{"compound": "amorphous indium zinc oxide with an atomic In:Zn ratio of 1:5", "system": "Zn atom (bonded to 4 O; 3.86 Å from the defect) at an O vacancy (charge 0; the missing O was bonded to 1 In and 3 Zn; nearest metals Zn at 1.7 Å, Zn at 1.9 Å, Zn at 2.0 Å, In at 2.6 Å and Zn at 3.1 Å)", "method": "r²SCAN", "remark": "not checked against measurements; a learned potential made the glass; it may ionize in a larger cell; with the core hole its sign may differ", "initial-state ΔBE(Zn 1s) vs. the Zn mean in the defect-free film [eV]": -0.21, "defect-induced initial-state shift in the Zn 1s binding energy of the same atom [eV]": 0.04}